DFT results

tetragonal P42/nmc ZrO$_{2}$ with Mg substituting 3.12% of the cation sites and charge-compensating vacancies on 1.56% of the O sites (-1% biaxial strain relative to the polar phase's (111) plane, lowest-energy orientation for this phase, one Zr$_{31}$MgO$_{63}$ SQS cell) was studied in r²SCAN+rVV10, where its Q$_{Bader}$(Mg), mean equals 1.77 e, its Q$_{Bader}$(Zr), mean equals 2.69 e and its Q$_{Bader}$(O), mean equals -1.35 e.

Within r²SCAN+rVV10, magnesium-doped HfO$_{2}$, antipolar orthorhombic phase (Pbca), 3.12% of cation sites doped, 1.56% of oxygen sites vacant as compensation (+1% biaxial strain relative to the polar phase's (111) plane, lowest-energy orientation for this phase, one Hf$_{31}$MgO$_{63}$ SQS cell) is found to have a Q$_{Bader}$(Mg), mean of 1.77 e, a Q$_{Bader}$(Hf), mean of 2.73 e and a Q$_{Bader}$(O), mean of -1.37 e.